Simulation summary

Calculations on the Sc₂CrC₂ (001) surface (space group #12) (thickness t = 16.5 Å) with HSE06 yield a density of states within about 0.2 eV of the Fermi level of 0.412 states/eV per atom.
Calculations on the BaIn₂Ga₂ (100) surface (space group #139) (thickness t = 4.7 Å) with GGA-PBEsol yield a density of states within about 0.2 eV of the Fermi level of 0.801 states/eV per atom.
Calculations on the Ca₂Pd₆Si (0001) surface (space group #166) (thickness t = 20.2 Å) with HSE06 yield a density of states within about 0.2 eV of the Fermi level of 0.266 states/eV per atom.
Calculations on the HoIn₃ (111) surface (space group #221) (thickness t = 5.3 Å) with PBEsol+SOC yield a density of states within about 0.2 eV of the Fermi level of 1.326 states/eV per atom, a largest spin moment on one atom of 3.322 μB and a largest orbital moment on one atom, in size of 3.400 μB.